{"compound": "α-cristobalite SiO2(101) with 4.9 single silanols per nm²", "system": "band of the Hf-O stretch of OH bonded to Hf (mixed with the bend of OH bonded to Hf; the 2nd highest in wavenumber of 3 such; one mode per cell) at the reacting site before the step Hf-O-H* + ZnEt2 → Hf-O-ZnEt* + C2H6 (earlier: HfCl4 binds at O-H and loses Cl as HCl, then H2O replaces the grafted group's Cl with OH, releasing HCl (three times)), 1.6 nm² cell", "method": "PBEsol", "remark": "not checked against measurements; less sure, as it couples to atoms that were held", "infrared intensity (per cell, field normal to the surface) [km/mol]": 1.8}